DFT results

formula; case; method; remark; molecular adsorption energy (negative if bound) [eV]
bare Si(100), with buckled dimers (p(2×2)); PH3 adsorbed, 1.18 nm² cell; HSE06-D3(BJ)//r2SCAN+rVV10; not checked against measurements; -1.42
methylated amorphous SiO2 (a model of SiOCH), with 2.8 Si-CH3 and 1.4 OH per nm²; "tricarbonyl(trimethylenemethane)ruthenium adsorbed on a full inhibitor layer of (dimethylamino)trimethylsilane (bound by SiMe3(NMe2) + H* → SiC3H9* + C2H7N; 0.7 per nm²), 1.45 nm² cell"; r2SCAN+rVV10; "not checked against measurements; one patch of a glass that a learned potential made; the slab may have a lower form"; -0.55
Mo(110), with half a layer of O in threefold hollows (2×1); butanethiol adsorbed, 1.12 nm² cell; rev-vdW-DF2//r2SCAN+rVV10; not checked against measurements; -1.29
clean Ru(0001) surface; "(cyclopentadienyl)trimethoxohafnium adsorbed on a full inhibitor layer of (dimethylamino)trimethylsilane (bound by SiMe3(NMe2) → SiC5H14N* + ½ H2; 1.9 per nm²), less one molecule per cell,, A = 1.57 nm² per cell"; r2SCAN+rVV10; not checked against measurements; -2.44
clean W(110) surface; "MoF6 adsorbed on a full inhibitor layer of bis(dimethylamino)dimethylsilane (bound by SiMe2(NMe2)2 → SiC4H12N* + C2H6N*; 1.3 per nm²), A = 1.48 nm² per cell"; r2SCAN+rVV10; not checked against measurements; -3.20
aminated monoclinic HfO₂(001) with 3.8 × 10¹⁴ cm⁻² bridging NH₂ and 3.8 × 10¹⁴ cm⁻² bridging OH; (dimethylamino)trimethylsilane adsorbed, A = 1.06 nm² per cell; r2SCAN+rVV10; "not checked against measurements; the slab has a lower form"; -0.72
non-crystalline Al₂O₃ with 7.2 surface OH groups per square nanometer; hexanethiol adsorbed, A = 1.11 nm² per cell; HSE06-D3(BJ)//r2SCAN+rVV10; "not checked against measurements; crowded by its periodic images; one patch of a glass that a learned potential made; the slab has a lower form"; -1.28
non-crystalline TiO₂ with 4.1 surface OH groups per square nanometer; "H2 adsorbed on a full inhibitor layer of trimethoxy(propyl)silane (bound by Si(nPr)(OMe)3 + H* → SiC5H13O2* + CH4O; 2.0 per nm²), A = 1.46 nm² per cell"; rev-vdW-DF2//r2SCAN+rVV10; "r2SCAN+rVV10 missed its lab check on layers' densities and losses; one patch of a glass that a learned potential made"; -0.06
clean TiN(100) surface; "bis(ethylbenzene)molybdenum adsorbed on a full inhibitor layer of acetylacetone (enol) (bound by Hacac → C5H7O2* + ½ H2; 3.4 per nm²), less one molecule per cell,, A = 1.78 nm² per cell"; optB88-vdW//r2SCAN+rVV10; "not checked against measurements; its electronic state is in doubt"; -0.95
amorphous Si2N2O with 1.7 NH2, 3.4 OH and 3.4 NH per nm²; tetrakis(ethylmethylamido)hafnium adsorbed, 1.18 nm² cell; r2SCAN+rVV10; "not checked against measurements; crowded by its periodic images; one patch of a glass that a learned potential made; the slab has a lower form"; -1.35
non-crystalline Ta₂O₅ with 4.7 surface OH groups per square nanometer; 3-hexyne adsorbed, A = 1.27 nm² per cell; HSE06-D3(BJ)//r2SCAN+rVV10; "not checked against measurements; one patch of a glass that a learned potential made; the slab has a lower form"; -1.12
hydroxylated m-ZrO₂(-111) with 4.5 bridging OH/nm²; dichlorobis(cyclopentadienyl)hafnium adsorbed, A = 1.33 nm² per cell; rev-vdW-DF2//r2SCAN+rVV10; "not checked against measurements; includes a rearrangement of the surface"; -1.35
a-Si₃N₄ with an areal density of 4.3 per nm² for NH₂ and 4.3 per nm² for NH; hexafluoroacetylacetone (enol) adsorbed, A = 1.16 nm² per cell; ωB97M-V//r2SCAN+rVV10; "not checked against measurements; one patch of a glass that a learned potential made; the slab has a lower form"; -0.87
clean Cu(111) surface; "(cyclopentadienyl)tris(dimethylamido)hafnium adsorbed on a full inhibitor layer of iodoethane (bound by EtI → C2H5* + I*; 2.7 per nm²), less one molecule per cell,, A = 1.48 nm² per cell"; optB88-vdW//r2SCAN+rVV10; not checked against measurements; -1.24
amorphous WO₃, OH coverage 4.1 nm⁻² (native WOx model); "MoO2Cl2 adsorbed on a full inhibitor layer of butanethiol (bound by BuSH + OH* → C4H9S* + H2O; 4.1 per nm²), less one molecule per cell,, A = 1.46 nm² per cell"; r2SCAN+rVV10; "not checked against measurements; includes a rearrangement of the surface; one patch of a glass that a learned potential made"; -0.89